Within LC-ωPBE-D3(BJ)/SMD//B3LYP-D4, the cleavage of the Al-O bond in Al(OH)2(H2O)-OSi(OH)3 (a model cluster for Al silicate) by aqueous HF (pathway with the entering group first bound to the metal, at 1 M etchant with 3 more explicit waters) (remark: this method missed its lab check; the metal has fewer neighbors than in many solids, so may react far more easily than its film; the metal may hold too few waters; ωB97M-V's barriers on metals are below measured ones; forms with a further bridge, which can be much lower, were left out) is found to have a maximum Gibbs energy rise from the reactants or any minimum to a later transition state at 25 °C of 44.0 kJ/mol and a lg(k/s⁻¹) per bond from Eyring theory at 25 °C and c(etchant) = 1 mol/L of 5.1.
Within rev-vdW-DF2, single Cu adatom on a freestanding 1T-HfS2 monolayer (remark: depends on the cell's size; not checked against measurements) is found to have an E_form (neutral, fcc Cu reference) of 1.01 eV.
Within optB88-vdW//rev-vdW-DF2, CCHCHCHCCHCH2CO adsorbed on Rh(111) (remark: the same calculation in rev-vdW-DF2 missed its lab check) is found to have a ΔE_form with CH4, H2O and H2 gases as the energy reference of 7.46 eV.
Within harmonic transition-state theory on RPBE//rev-vdW-DF2, the loss of one H atom from adsorbed 2,4-pentanedionate to give CH3C(O)CC(CH3)O(a) and H(a) on Ir(211) (acac: acetylacetonate) is found to have a log10 k_f(200 °C) in s⁻¹ of 8.8, a log10 k_f(300 °C) in s⁻¹ of 9.6, a log10 k_f(400 °C) in s⁻¹ of 10.2 and a common logarithm of the rate constant of the back reaction in s⁻¹ per site, at 300 °C and unit coverages of 4.4.
Within transition-state theory on r2SCAN+rVV10, the reaction [C5H7O2]* + Ru(tmm)(CO)3 → [C5H7O2]Ru(tmm)(CO)2* + CO (Ru(tmm)(CO)3 = tricarbonyl(trimethylenemethane)ruthenium) at a full inhibitor layer of acetylacetone (enol) (bound by Hacac → C5H7O2* + ½ H2; 2.5 per nm²), less one molecule per cell, on bare Ru(0001) (1.57 nm² cell, gas at 10 Pa) (remark: not checked against measurements; from a constrained structure, not a true saddle; the top may be a constrained point on the way into the layer; with estimated vibrations) is found to have a log10(A / s⁻¹) for the reaction from the adsorbed state at 250 °C of 12.8 and a log10 k_fwd (k_fwd in s⁻¹, adsorbed reactant) at 250 °C of 5.5.
removal of one neutral chlorine atom from gaseous (SiCl3)2O⁻ to leave SiCl3OSiCl2⁻ (parent molecule: hexachlorodisiloxane) was studied in ωB97M-V//ωB97X-D3(BJ) (remark: not checked against measurements), where its D(0 K) equals 2.45 eV.
gaseous Ta(NMe2)5⁻ (doublet, anion of: pentakis(dimethylamido)tantalum (PDMAT)) was studied in ωB97X-D3(BJ) (remark: the ion is at best metastable), where its shortest centre–ligand Ta–N bond distance equals 2.053 Å, its longest Ta–N distance from the central atom to a ligand equals 2.126 Å, its smallest ∠(N–Ta–N) equals 89 ° and its max. bond angle N-Ta-N equals 174 °.
the reaction Ir(CH2CHCH2)(CO)3* → Ir(CH2CCH2)(CO)3* + H* on Si-terminated IrSi(011) (axes b < a < c) was studied in harmonic transition-state theory on r2SCAN+rVV10//rev-vdW-DF2 (remark: the same calculation in rev-vdW-DF2 missed its lab check on barriers), where its log10 k_f(200 °C) in s⁻¹ equals -1.2, its log10 k_f(300 °C) in s⁻¹ equals 1.3, its log10 k_f(400 °C) in s⁻¹ equals 3.2, its common logarithm of the rate constant of the back reaction in s⁻¹ per site, at 300 °C and unit coverages equals -3.6 and its log10 of the reactive sticking probability at 300 °C equals 0.0.
Sb on Sn's site in free-standing monolayer SnS (puckered) was studied in hybrid DFT (HSE06) (remark: a lower bound, as the guest's own compounds aren't counted; not checked against measurements), where its neutral-state formation energy at Sn-rich chemical potentials, with solid antimony as the Sb source equals 1.42 eV and its neutral-state formation energy at S-rich chemical potentials, with solid antimony as the Sb source equals 0.60 eV.
An O atom (bonded to 1 In and 2 Ga; 3.63 Å from the defect) at interstitial H (charge -1; as a hydroxyl; nearest metals In at 2.7 Å, In at 2.7 Å, Ga at 2.9 Å, In at 3.0 Å and In at 3.0 Å) in amorphous In-Ga oxide (In:Ga = 1:1) was studied in DFT (r2SCAN) (remark: such values missed their lab check; a learned potential made the glass; metals trap two of the electrons, and in HSE06 such forms are almost never as stable as charge +1), where its ¹⁷O QCC (C_Q) equals 5.87 MHz and its EFG asymmetry parameter η equals 0.30.
Within LAK with a full core hole on r2SCAN geometries, an O atom (neighbours Zn at 1.92 Å (which has 4 O), Zn at 1.94 Å (4 O), Zn at 2.12 Å (4 O), In at 2.12 Å (5 O)) in InGaZnO4 (amorphous, quench rate = 3 K/ps) (sample 4, generated by quenching, no defect introduced, smeared by 1 eV, energy axis anchored to the peak position measured for ZnO) (remark: such values missed their lab check; a learned potential made the glass) is found to have an O K-edge absorption onset at a cross section of 0.25 Mb of 532.20 eV, a centroid energy of the O K-edge absorption spectrum between 528 and 548 eV of 538.66 eV and an O K-edge absorption peak energy (single peak) of 534.3 eV.
Within PBEsol on HSE06 geometries, an Al substitutional on Hf (Al(Hf)) in o-hafnium(IV) oxide (Pca2_1) (charge 0, spin 1/2, about C1 symmetry, nucleus: Al with 6 O at 1.91 to 2.01 Å, part of the defect, 1.97 Å from the atom with the most spin) (remark: a lower, rearranged state exists; the electron may be partly the host's own) is found to have a ²⁷Al C_Q of 3.19 MHz and a net spin within the atom's Voronoi cell of -0.007 electrons.
a free-standing (001) film of 6 cation layers cut from polar orthorhombic (Pca21) Hf0.5Zr0.5O2 (polar axis c, Hf and Zr in alternate planes, with 1 × (O added as a peroxide) on each face per 26 Å² cell, faces named by its polarization as cut) was studied in r2SCAN+rVV10 (remark: not checked against measurements; the film left that phase as it relaxed, and what it became depends on the search), where its (d_1,2 − d_bulk)/d_bulk for cation planes numbered from the +P face equals 3.8 %, its (d_2,3 − d_bulk)/d_bulk for cation planes numbered from the +P face equals 4.5 %, its (d_3,4 − d_bulk)/d_bulk for cation planes numbered from the +P face equals 3.7 %, its (d_4,5 − d_bulk)/d_bulk for cation planes numbered from the +P face equals 4.5 % and its (d_5,6 − d_bulk)/d_bulk for cation planes numbered from the +P face equals 3.8 %.
Within ωB97M-V//PBE0-D3(BJ), the gas-phase reaction Sc(nacnac)3 → Sc(nacnac)2 + nacnac (nacnac: N,N'-dimethyl-2,4-pentanediiminato) (remark: not checked against measurements; the functionals disagree widely) is found to have a bond dissociation enthalpy at 298 K of 437.7 kJ/mol, a reaction Gibbs free energy at 298 K and 1 bar of 364 kJ/mol, a reaction Gibbs free energy at 500 K and 1 bar of 315 kJ/mol and a reaction Gibbs free energy at 700 K and 1 bar of 266 kJ/mol.
An O atom (bonded to 2 In and 1 Ga; 2.74 Å from the defect) at an O vacancy holding one H (charge -1; as H on metal; the missing O was bonded to 1 In, 1 Ga and 2 Zn; nearest metals In at 1.4 Å, In at 2.1 Å, In at 2.1 Å, Zn at 3.0 Å and Ga at 3.4 Å) in a-InGaZnO (In:Ga:Zn = 4:2:3) was studied in HSE06 on r2SCAN geometries (remark: such values missed their lab check; a learned potential made the glass; metals trap two of the electrons, and in HSE06 such forms are almost never as stable as charge +1), where its ¹⁷O QCC (C_Q) equals 5.04 MHz.
Within HSE06 ΔSCF on r2SCAN+rVV10 geometries, a C atom (bonded to H and 2 C; one of 5 alike) of intact adsorbed aniline on bare GaN(10-10) (coverage 1.01 per nm²) (remark: its lab check passed, but had no case like this) is found to have an E_B(C 1s) (adsorbate-free surface E_vac = 0, calibrated to one experimental line) of 290.30 eV.
AlH3(N(CH3)3) adsorbed on Al-terminated θ-CuAl2(001) precovered with 8.2 Cl per nm² (1.46 nm² cell) was studied in RPBE//rev-vdW-DF2 (remark: the same calculation in rev-vdW-DF2 missed its lab check on clean surfaces; the surface itself rearranges), where its energy of adsorption (negative = exothermic) equals -0.63 eV.
the reaction WO2Cl2* + AlH3* → AlH3Cl* + WO2Cl* on W(110) was studied in RPBE//rev-vdW-DF2 (remark: a pose with a barely broken bond is lower), where its activation energy relative to the separately adsorbed reactants equals 1.18 eV.
polar o-HfO2 co-doped on the cation sublattice with Ca (6.25%) and Mo (6.25%) (cell relaxed to zero stress, single Hf28Ca2Mo2O64 SQS, lowest-energy polarization inversion path found with no imposed uniformity, 32 f.u.) was studied in DFT (LDA) (remark: not checked against measurements; the saddle is unconfirmed), where its ferroelectric switching barrier equals 32.6 meV per formula unit.
The band of the symmetric Si-H stretch of SiH2 bonded to C and Si (one mode per cell) at the reacting site after the step SiH3CH3(g) → SiH2CH3* + H* (at an adatom and the nearest rest atom (bare Si and bare Si)) on clean Si(111)-2×2 with adatoms (1.5 nm² cell) was studied in rev-vdW-DF2 (remark: not checked against measurements; the product may have lower forms), where its IR intensity per cell with the field normal to the surface equals 9.2 km/mol.
A surface Al atom (bonded to 6 Ru and 3 Al, and to O of the adsorbate; 0.1 Å above the adsorbate-free surface's top heavy atom) beside reacted Si(OEt)4 (split into C6H15O3Si (on Al and Ru) and C2H5O (on Al and Ru)) on bare, unpassivated (110) RuAl (coverage 1.00 × 10¹⁴ cm⁻²) was studied in r2SCAN+rVV10 (remark: other products may be lower), where its shortest Al-Ru bond distance equals 2.52 Å, its d_max(Al–Ru) equals 2.74 Å, its d_min(Al–Al) equals 2.92 Å, its length of the longest aluminum–aluminum bond equals 3.02 Å and its r(Al_surf–O_ads) equals 1.83 Å.
the aqueous oxidation of the Si-Si bond of SiH2(SiH3)-SiH3 (a cluster model of silicon) by H2SO5 (3 further explicit waters, etchant at 1 mol/L, its parts already together, one-step oxidation) was studied in ωB97M-V/C-PCM//B3LYP-D4 (remark: this method missed its lab check), where its free energy of the pre-reaction complex with respect to the isolated reactants at 25 °C equals 35.0 kJ/mol, its Gibbs energy of the transition state relative to the separated reactants (2 Si-O bonds form, Si-Si breaks, O-O breaks and 2 H transfers, 25 °C) equals 145.1 kJ/mol and its ΔG(separated reactants → product complex) at 25 °C equals -468.5 kJ/mol.
Within ωB97M-V/SMD//B3LYP-D4 with no outer waters, the solution-phase equilibrium C2H6O7P2²⁻ + [Cd(H2O)7]²⁺ ⇌ [Cd(C2H6O7P2)(H2O)4]⁰ + 3 H2O (solvent: water) (ligand, in any protonation state: 1-hydroxyethane-1,1-diphosphonate) (remark: this method missed its lab check; the method's mean absolute error on like measurements is 8.1 log units) is found to have a log10 of the complex formation constant at 25 °C of 14.3 and a ΔG°_rxn(25 °C) of -81.4 kJ/mol.
Within LAK on r2SCAN geometries, an O atom (bonded to 2 In, 1 Ga and 1 Zn; 2.93 Å from the defect) at an O vacancy holding two H (charge +2; as one H on metal and a hydroxyl; the missing O was bonded to 4 In; nearest metals In at 2.0 Å, In at 2.3 Å, In at 2.4 Å, In at 2.7 Å and In at 3.6 Å) in a-InGaZnO (In:Ga:Zn = 2:1:1) (remark: such values missed their lab check; a learned potential made the glass) is found to have a ¹⁷O QCC (C_Q) of -2.37 MHz.
Within r2SCAN+rVV10, the polar Pca2₁ phase of HfO2 doped with N on 3.12% of anion sites and compensated by vacancies on 1.56% of O sites (single-domain (111)-oriented film, +2% biaxial strain, Hf32O61N2 supercell, axis 1 along the long axis, axis 3 along the polarization referenced to fluorite) (remark: not checked against measurements) is found to have a second-order elastic constant C44 of 86 GPa, a second-order elastic constant C55 of 73 GPa and a second-order elastic constant C66 of 113 GPa.
Within ωB97M-V//r2SCAN+rVV10, the reaction O-Hf(OMe)3* + H2S → O-Hf(OMe)2(SH)* + MeOH (co-reactant's ligand exchange; following O-H* + Hf(OMe)4 → O-Hf(OMe)3* + MeOH; the grafted Hf is bonded to one O and one OH of the surface) on α-cristobalite SiO2(101) terminated by 4.9 non-geminal single silanol groups per nm² (1.63 nm² supercell) (remark: r2SCAN+rVV10 missed its lab check on barriers) is found to have an activation barrier relative to the adsorbed state of 0.36 eV, an apparent activation energy (TS relative to the separated reactants) of -0.09 eV, a reverse reaction barrier relative to the adsorbed product state of 0.50 eV and an energetic span of the reaction path, desorption included (largest rise from any state to a later one) of 0.88 eV.
A Si atom (bonded to 3 H and N) of gaseous (di-sec-butylamino)silane (SiH3(NsBu2)) (molecule in vacuo) was studied in PBEsol ΔSCF on r2SCAN+rVV10 geometries, where its Si 2p3/2 XPS binding energy on the vacuum scale with single-line experimental calibration equals 106.31 eV and its ΔE_B(Si 2p3/2) relative to Si bound to 4 H in SiH4(g) equals -0.79 eV.
Within transition-state theory on optB88-vdW//r2SCAN+rVV10 (no better than guessing on published processes), the initial uptake of tricarbonyl(trimethylenemethane)ruthenium after the inhibitor (dimethylamino)trimethylsilane (100 Pa; a layer with a one-molecule gap in each cell wherever it stays, which leaves NiSi(010) with none) on bare NiSi(010), in the setting Pnma, whose b is the shortest axis versus amorphous SiO2 with 4.1 OH per nm² (at 10 Pa precursor) (remark: r2SCAN+rVV10 missed its lab check on sticking probabilities; first steps on ideal surfaces, not a film's selectivity; one patch of a glass that a learned potential made; the limits are for a further step that takes 1 s or no time; the reference surface relaxed to a lower form; the slab has a lower form; this approach missed its lab check on selectivity; uptake on NiSi(010) may be too high; uptake on SiO2 is rough) is found to have a lower limit of lg(r_NiSi(010)/r_SiO2) at 250 °C of 10.8 and an upper limit of log10 of the uptake rate on NiSi(010) over that on SiO2 at 250 °C of 15.8.
the O-site F dopant in amorphous InGaZnO (In/Ga/Zn = 1/1/4) (at an O site with original Zn–O bonds of 1.97 and 1.97 Å and In–O bonds of 2.08 and 2.48 Å, E_F at the CBM, referenced to ½F2 and ½O2) was studied in HSE06 (relaxed in HSE06) (remark: a learned potential made the glass; not checked against measurements; one site in one model), where its E_form, charge state +1 equals -1.18 eV and its E_form, charge state -1 equals 0.56 eV.
An O atom (neighbours In at 2.13 Å (which has 5 O), In at 2.17 Å (6 O), In at 2.19 Å (5 O), In at 2.19 Å (6 O); 2.37 Å from the defect) at an O vacancy holding one H (charge +1; as H on metal; the missing O was bonded to 4 In; nearest metals In at 2.0 Å, In at 2.3 Å, In at 2.6 Å, In at 2.6 Å and In at 3.5 Å) in a-InGaZnO (In:Ga:Zn = 4:1:1) was studied in r2SCAN ΔSCF (remark: not checked against measurements; a learned potential made the glass; without the cell's charged background, about 0.2 eV higher per unit of positive charge), where its O 1s chemical shift in binding energy, referenced to the average of all O sites in the defect-free film equals 0.33 eV.
A C atom (bonded to 3 H and Al, and to Ni of the surface; C-Al 2.14 Å, C-surface Ni 2.15 Å) of intact adsorbed AlMe3 on pristine NiSi(010) in the Pnma setting with b as the smallest lattice parameter (coverage 0.89 × 10¹⁴ cm⁻²) was studied in r2SCAN+rVV10 (remark: the thin slab distorts; the surface is metastable, as it has a lower form; at best metastable, as a reacted form is lower), where its shortest C-H bond distance equals 1.09 Å, its d_max(C–H) equals 1.11 Å and its height h above the top non-H atom of the adsorbate-free slab equals 2.3 Å.
AlN in the flat-layer P6_3/mmc-type hexagonal structure (planarity imposed), 33.3% of cation sites occupied by In (ε_xx = ε_yy = -2% referred to the wurtzite phase's (0001) plane, one SQS realization, Al32In16N48) was studied in DFT (PBEsol) (remark: not checked against measurements), where its a-axis lattice constant equals 3.181 Å and its c equals 5.344 Å.